Computed values

Calculations on subsurface interstitial H under the stepped Ir(211) surface (the most weakly bound atom of an adsorbed layer of 15.1 H atoms/nm² (11 per cell), with the others left on the surface, most stable site up to 2.15 Å deep) with rev-vdW-DF2 yield a H height above the topmost atoms of the clean surface of -1.76 Å, a shortest d(H–Ir) of 1.78 Å, a r(H···H) to the closest other H in the layer of 2.82 Å and a Bader charge of the hydrogen atom of -0.04 e. With harmonic transition-state theory on r2SCAN+rVV10//rev-vdW-DF2, we obtain for the dissociation of adsorbed N$_{2}$O into adsorbed N$_{2}$ and O on CO-precovered Rh(111) (9.9 CO per nm²) (1.01 nm² of surface per periodic cell) (remark: the same calculation in rev-vdW-DF2 missed its lab check on clean surfaces' barriers; the saddle is mainly another motion than the bond's breaking; the slab's lower magnetic state isn't used) a 200 °C forward rate constant, log10(k/s⁻¹) of 2.8, a 300 °C forward rate constant, log10(k/s⁻¹) of 4.4, a 400 °C forward rate constant, log10(k/s⁻¹) of 5.5, a log10 of the backward rate constant in site⁻¹ s⁻¹ at 300 °C and unit coverages of -12.8 and a decadic logarithm of the reactive sticking coefficient at 300 °C in the absence of blocking by the layer of -5.0. Calculations on the reaction O-Ge(OEt)3* + Sb(SiMe3)3 → O-Ge(OEt)2(Sb(SiMe3)2)* + SiMe3(OEt) (ligand swap with a co-reactant; following O-H* + Ge(OEt)4 → O-Ge(OEt)3* + EtOH; the grafted Ge is bonded to one O of the surface) on hydroxylated α-cristobalite SiO$_{2}$(101) with 4.9 single silanols per nm² (cell cross-section 1.63 nm² parallel to the surface) with r2SCAN+rVV10 (remark: not checked against measurements) yield a transition-state energy relative to the adsorbed state of 1.27 eV, a saddle-point energy relative to the separated reactants of 0.52 eV, a reverse barrier from the adsorbed products of 2.43 eV and an overall reaction barrier, maximum energy rise from any state to a subsequent state, including product desorption of 1.27 eV. With LAK ΔSCF on r2SCAN geometries, we obtain for a Ga atom (neighbours O at 1.87, 1.91, 1.98 and 2.00 Å; H at 1.68 Å; nearest metal Ga at 2.88 Å; 1.68 Å from the defect) at an O vacancy holding one H (charge +1; as H on metal; the missing O was bonded to 2 Ga and 1 Zn; nearest metals Ga at 1.7 Å, Zn at 1.8 Å, Ga at 3.0 Å, Zn at 3.3 Å and Ga at 3.5 Å) in amorphous Ga-Zn oxide (Ga:Zn = 2:1) (remark: not checked against measurements; a learned potential made the glass; without the cell's charged background, about 0.2 eV higher per unit of positive charge) a Ga 2p core-level binding energy shift relative to the Ga average in the defect-free film of 0.12 eV. Calculations on the etch step (*NH)(*O)Si(OH)2 + H2O(g) → (*NH)Si(OH)3 + *OH (H2O breaking the Si-O back bond; once the site has reacted with 1 H2O) on amorphous Si$_{2}$N$_{2}$O terminated with 1.7 NH$_{2}$, 3.4 OH and 3.4 NH groups per nm² (at the Si atom initially coordinated to three O at 1.62, 1.63 and 1.66 Å and one N at 1.71 Å, breaking the 1.66 Å bond, 1.18 nm² supercell) with HSE06-D3(BJ)//r2SCAN+rVV10 (remark: not checked against measurements; one patch of a glass that a learned potential made; one site of one small amorphous model; the surface is metastable, as it has a lower form) yield an initial-state adsorption energy E$_{ad}$ (negative for binding) of -0.73 eV and a net energy change from non-interacting reactants to product at the preferred site among those tested of -0.16 eV. With DFT (r2SCAN), we obtain for nitrogen replacing oxygen neighboring an aluminum-site vacancy in rhombohedral lanthanum aluminate (charge +2, C1 symmetry, atom: the defect's N, with 2 O and 3 La as neighbours) an on-site IFC along the stiffest principal axis (rest of the lattice fixed) of 48.8 eV/Å², a middle eigenvalue of the on-site force-constant matrix with all other atoms held fixed of 46.6 eV/Å² and an on-site force constant along the softest direction (all other atoms fixed) of 7.96 eV/Å². With r2SCAN+rVV10//rev-vdW-DF2, we obtain for the decomposition of adsorbed CH$_{3}$CCHCCH$_{2}$ to adsorbed CH$_{2}$CCHCCH$_{2}$ and adsorbed H on aluminum-terminated RuAl(100) with 7.4 preadsorbed aluminum atoms per square nanometer (1.07 nm² of surface per periodic cell) (remark: the same calculation in rev-vdW-DF2 missed its lab check on clean surfaces' barriers) an activation energy from the adsorbed reactant of 1.16 eV, a transition-state energy relative to the separately adsorbed products of 1.43 eV and a difference in gas-referenced transition-state energy between the covered and clean surfaces (covered − clean) of -0.93 eV. With RPBE on r2SCAN geometries, we obtain for dissolved Rh in W (Pm-3n) (remark: the same calculation in r2SCAN missed its lab check on differences between solutes) an equilibrium activation energy for diffusion by the vacancy mechanism, relative to its most stable site of 6.33 eV.